rev-vdW-DF2 predicts that I substituting for one Al atom in the outermost atomic layer of Al-terminated RuAl(100) (remark: this method missed its lab check on pure metals; metastable, as the impurity lies lower away from the site) has a reaction energy for substituting I for Al, consuming HI(g) and yielding ½ H2(g) and Al(s) of 1.02 eV and an E_seg (vs. equivalent site 5.8 Å deep, negative when this site is preferred) of -2.03 eV.

r²SCAN+rVV10 on rescaled rev-vdW-DF2 geometries predicts that Ni_Si in NiSi2(111) (Si termination, depth 4.6 Å) (remark: the same calculation in rev-vdW-DF2 missed its lab check on pure metals) has a substitutional defect formation energy E_f (μ_Ni from ferromagnetic bulk Ni, μ_Si from bulk Si) of -0.34 eV.

r²SCAN+rVV10 on rescaled rev-vdW-DF2 geometries predicts that Ge in place of one Co atom in the top plane of the ferromagnetic Co(0001) surface (remark: the same calculation in rev-vdW-DF2 missed its lab check on pure metals) has an incorporation energy of Ge in place of Co with respect to crystalline Ge and ferromagnetic crystalline Co of -1.24 eV and an E_seg (vs. equivalent site 4.0 Å deep, negative when this site is preferred) of -1.10 eV.

BEEF-vdW on rescaled rev-vdW-DF2 geometries predicts that S in place of one Ni atom in the top plane of the Ni-terminated δ-Ni2Si(100) surface (axes b < a < c, S relaxes off the site) (remark: the same calculation in rev-vdW-DF2 missed its lab check on pure metals; the clean slab may be magnetic; run without spin, though it may be magnetic; metastable, as the impurity lies lower away from the site) has a substitutional incorporation energy of S from H2S gas, with H2 released and the displaced Ni placed in ferromagnetic solid Ni of -0.68 eV.

rev-vdW-DF2 predicts that Hf in place of one Ni atom 0.2 Å below the Al/Ni-terminated NiAl(110) surface (remark: this method missed its lab check on pure metals; run without spin, though it may be magnetic) has an incorporation energy of Hf in place of Ni with respect to crystalline Hf and ferromagnetic crystalline Ni of 1.36 eV and an E_seg (vs. equivalent site 4.2 Å deep, negative when this site is preferred) of -1.12 eV.

RPBE on rescaled rev-vdW-DF2 geometries gives Mo in place of one Co atom 0.7 Å below the Si-terminated CoSi2(111) surface (remark: the same calculation in rev-vdW-DF2 missed its lab check on pure metals; the thin clean slab is slightly more stable with its upper planes slid) an incorporation energy of Mo in place of Co with respect to crystalline Mo and ferromagnetic crystalline Co of 1.48 eV.

r²SCAN+rVV10 on rescaled rev-vdW-DF2 geometries gives a single C-for-Si substitution 4.6 Å deep in the Si/Ti-terminated C54-TiSi2(131) slab (unit cell with a < b < c, C leaves the site during geometry optimization) (remark: the same calculation in rev-vdW-DF2 missed its lab check on pure metals) a ΔEf(C_Si) vs. CH4(g) − 2 H2(g) and solid Si of 4.25 eV.

RPBE on rescaled rev-vdW-DF2 geometries predicts that Hf in place of one Si atom 2.1 Å below the Ru/Si-terminated CsCl-type RuSi(110) surface (remark: the same calculation in rev-vdW-DF2 missed its lab check on pure metals) has a Hf-for-Si substitution energy vs. solid hafnium and silicon of -0.41 eV and an E_seg (vs. equivalent site 4.2 Å deep, negative when this site is preferred) of -0.13 eV.

r²SCAN+rVV10 on rescaled rev-vdW-DF2 geometries gives Si in place of one Pt atom 4.0 Å below the Si-terminated PtSi(011) surface (axes b < a < c) (remark: the same calculation in rev-vdW-DF2 missed its lab check on pure metals) a Si-for-Pt substitution energy vs. solid silicon and platinum of 3.11 eV.

rev-vdW-DF2 predicts that one Ni atom filling a single Ir vacancy 0.8 Å beneath the Si-terminated (011) facet of IrSi (unit cell with b < a < c) (remark: this method missed its lab check on pure metals) has a substitutional defect formation energy E_f (μ_Ni from ferromagnetic bulk Ni, μ_Ir from bulk Ir) of -0.05 eV and an E_seg (vs. equivalent site 3.5 Å deep, negative when this site is preferred) of -0.04 eV.

RPBE on rescaled rev-vdW-DF2 geometries predicts that S in place of one Nb atom in the top plane of the Nb(110) surface (S relaxes off the site) (remark: the same calculation in rev-vdW-DF2 missed its lab check on pure metals) has an energy to replace one niobium atom with sulfur, using gaseous H2S minus H2 as the source and solid niobium as the sink of -1.58 eV and an E_seg (vs. equivalent site 4.6 Å deep, negative when this site is preferred) of -1.66 eV.

BEEF-vdW on rescaled rev-vdW-DF2 geometries gives Ni substituting for one Mo atom in the outermost plane of stepped Mo(321) (remark: the same calculation in rev-vdW-DF2 missed its lab check on pure metals) a substitutional defect formation energy E_f (μ_Ni from ferromagnetic bulk Ni, μ_Mo from bulk Mo) of -0.46 eV and an E_seg (vs. equivalent site 4.0 Å deep, negative when this site is preferred) of -1.28 eV.